Y3Pt2Ge3 (space group Cmcm) by r2SCAN -> calculated bandgap energy 0.00 eV
ordered K$_{0.5}$Li$_{0.5}$F (space group P4/nmm, #129) by DD-r²SCANH -> calculated bandgap energy 12.93 eV